Simulation summary

inverse Heusler Mn<sub>2</sub>RuSi, neutral Ru-on-Si antisite defect (RuSi), relative to the pure elements, supercell of 32 atoms; MACE-MPA-0 (machine-learned potential); formation energy E<sub>f</sub>: 2.3 eV
InGa<sub>2</sub>Al<sub>3</sub>N<sub>6</sub> (#156), neutral Al vacancy defect (VAl) (site 3 of 3), relative to the pure elements, supercell of 36 atoms; GGA-PBEsol; formation energy E<sub>f</sub>: 9.0 eV
HfSSe (#156), neutral Hf vacancy defect (VHf), relative to the pure elements, supercell of 27 atoms; MACE-MPA-0 (machine-learned potential) (remark: doubtful: it includes the strain energy of another functional's geometry); formation energy E<sub>f</sub>: 7.0 eV
GaBP<sub>2</sub> (#156), neutral P-on-Ga antisite defect (PGa), relative to the pure elements, supercell of 36 atoms; DFT-LDA (remark: doubtful: it includes the strain energy of another functional's geometry); formation energy E<sub>f</sub>: 1.4 eV